Computed values

α-cristobalite SiO2(101) slab bearing 4.9 single silanols (≡Si-OH) per square nanometer of surface, band of the antisymmetric deformation of CH3 bonded to In (4 modes per cell) at the reacting site after the step Hf-O-H* + InMe3 → Hf-O-InMe2* + CH4 (earlier: HfCl4 binds at O-H and loses Cl as HCl, then H2O replaces the grafted group's Cl with OH, releasing HCl (three times)), lateral cell size 1.6 nm²; DFT (PBEsol) (remark: not checked against measurements; noisy force constants; the product may have lower forms); IR band intensity per simulation cell (electric field along the surface normal): 1.1 km/mol
bare Si0.5Ge0.5(100), with buckled dimers (p(2×2)), C atom (bonded to H and 2 C; one of 5 alike) of intact adsorbed aniline, coverage 0.82 per nm²; r2SCAN+rVV10 (remark: one random arrangement of the alloy); bond distance R(C–H): 1.08 Å; interatomic distance between bonded C atoms: 1.39 Å; perpendicular height above the outermost heavy atom of the adsorbate-free substrate: 3.6 Å
clean Ir(111) surface, band of the antisymmetric Si-C stretch of CH3 bonded to Si (mixed with the rock of CH3 bonded to Si; 2 modes per cell) at the reacting site after the step SiHMe3 → SiMe3* + H*, lateral cell size 1.0 nm²; r2SCAN+rVV10 (remark: the product may have lower forms); mean internuclear distance r of the bonds taking part in the stretch: 1.881 Å; interatomic force constant along the bond axis, from the Cartesian Hessian: 13.5 eV/Å²; weight of the assigned motion in the band: 52 %
the product complex of the gas-phase ligand exchange Cu(iPr-amd) + AlI3 → CuI + Al(iPr-amd)I2, singlet; iPr-amd: N,N'-diisopropylacetamidinate; PBE0-D3(BJ)//ωB97X-D3(BJ) (remark: not checked against measurements); H − H(separated reactants) at 298 K: -354.0 kJ/mol